Simulation summary

We ran DFT-r2SCAN on CsInF3 (Fm-3m, cubic) and found that its electronic permittivity by r2SCAN is 2.77. We ran DFT-HSE06 on Cs2CeAt6 (P6_3mc, hexagonal) and found that its theoretical band gap is 1.45 eV. We ran DFT-r2SCAN on NdCu2Zn2Ga4 (P4/mmm, tetragonal) and found that its density is 7.74 g/cm³ and its states at Fermi level is 0.201 per eV per atom. When Li3AuO2 (Ibam, orthorhombic) is calculated with DD-r2SCANH with spin-orbit coupling, the theoretical band gap is 2.31 eV. We ran DFT-r2SCAN on HfCo5 (F-43m, cubic) and found that its volume is 12.5 Å³ per atom. We ran DFT-PBE on AlZrF7 (Imma, orthorhombic) and found that its net magnetic moment is 0.00 μB per atom. We ran PBE against the same structure on cubic ScF3 (compare: structure) and found that its energy in PBE above the lower structure in its try's report is -110 meV per atom. When K2TiSiO5 (Cmc2_1, orthorhombic) is calculated with DFT-r2SCAN, the volume is 17.7 Å³ per atom. When Mg2Cr(PO4)2 (P2_1/c, monoclinic) is calculated with r2SCAN+U, the net magnetic moment is 0.00 μB per atom. We ran r2SCAN+rVV10 on ZnNiS2 (Pc, monoclinic) and found that its net magnetic moment is 0.00 μB per atom. When TlLaCd2S4 (R-3m) is calculated with r2SCAN+rVV10, the net magnetic moment is 0.00 μB per atom. We ran DFT-PBE on K6AsI3 (P2_1/c, monoclinic) and found that its formation energy is -0.99 eV per atom. We ran DFT-HSE06 on Cs2RaCaI6 (P21/c) and found that its theoretical band gap is 4.99 eV. We ran r2SCAN+U on MnPdF4 (I-4m2, tetragonal) and found that its formation energy is -2.12 eV per atom. When Ba2CaUO6 (Fm-3m, cubic) is calculated with DFT-r2SCAN, the density is 6.54 g/cm³, the energy above competing phases is 27 meV/atom and the cohesive energy is 6.23 eV/atom. We ran PBEsol+DMFT at 600 K, paramagnetic on BaVO3 (Pm-3m) and found that its mass enhancement by DMFT is 1.7, its electronic heat capacity coefficient γ by DMFT, per formula unit is 8.9 mJ/(mol K²), its largest instantaneous local moment along one axis by DMFT is 1.60 μB, its paramagnet's largest lasting local moment along one axis by DMFT is 0.5 μB and its paramagnet's gap by DMFT is 0.0 eV.